r2SCAN+rVV10 run on amorphous SiO2 with 4.1 OH per nm², reaction O-H* + Ru(EtCp)2 → O-Ru(EtCp)* + EtCpH (Ru(EtCp)2 = bis(ethylcyclopentadienyl)ruthenium) at a full inhibitor layer of methanesulfonic acid (bound by MeSO3H + OH* → CH3SO3* + H2O; 3.4 per nm²), less one molecule per cell,, 1.45 nm² cell (remark: not checked against measurements; from a constrained structure, not a true saddle; one patch of a glass that a learned potential made; the slab has a lower form) finished: ΔE_TS (vs. separated reactants) = 2.06 eV, activation barrier from the adsorbed state = 2.93 eV